DFT results

With revPBE, we obtain for h-BN (P63/mmc) (remark: doubtful) a directionally averaged hole effective mass (harmonic mean) of 0.919 m_0.
Calculations on HfSi3C4 (P3m1) (under 20 GPa) with DFT (PBE) yield a directionally averaged hole effective mass (harmonic mean) of 2.457 m_0.
With DFT (PBEsol), we obtain for MgCd3Se3Te (P3m1) (uniaxial strain ∥ [11-20]: +1.5%) a directionally averaged hole effective mass (harmonic mean) of 0.306 m_0, an elastic strain energy of 0.737 meV atom⁻¹ and a stress along the uniaxial loading direction (positive for tension) of 0.576 GPa.
With DFT (PBE), we obtain for RbAsF6 (R-3) (-0.8% uniaxial strain along [0001]) (remark: doubtful) a directionally averaged hole effective mass (harmonic mean) of 6.957 m_0.
Calculations on GaCuAsBr (I212121) with rSCAN yield a directionally averaged hole effective mass (harmonic mean) of 0.558 m_0.
Calculations on Mg2GeSiO6 (Cc) with DFT (PBEsol) yield a directionally averaged hole effective mass (harmonic mean) of 2.304 m_0.
With WC, we obtain for SnSiO4 (Cmmm) a directionally averaged hole effective mass (harmonic mean) of 1.364 m_0.
Calculations on Ga3ScO6 (Cm) (-2.4% biaxial strain in the (001) plane) with DFT (PBE) yield a directionally averaged hole effective mass (harmonic mean) of 3.542 m_0, an elastic strain energy of 11.87 meV atom⁻¹ and an average in-plane normal stress (+ tensile, − compressive) of -6.868 GPa.
Calculations on In4YN5 (I4/m) with DFT (PBEsol) yield a directionally averaged hole effective mass (harmonic mean) of 0.554 m_0, a VRH shear modulus G of 100.2 GPa, a modulus of elasticity (Hill average) of 251.9 GPa, an elastic constant C11 of 304.0 GPa and an elastic constant C12 of 115.3 GPa.
Calculations on Sr2RbAsI2 (P-6m2) with rSCAN yield a directionally averaged hole effective mass (harmonic mean) of 0.963 m_0.
With mBJ, we obtain for CaAl2HfO6 (P4/mmm) (at 6 GPa) a directionally averaged hole effective mass (harmonic mean) of 0.991 m_0.
Calculations on AlGaSb2 (Pm) (uniaxial strain ∥ [010]: +0.8%) with DFT (PBEsol) yield a directionally averaged hole effective mass (harmonic mean) of 0.093 m_0, an elastic strain energy of 0.438 meV atom⁻¹ and a stress along the uniaxial loading direction (positive for tension) of 0.629 GPa.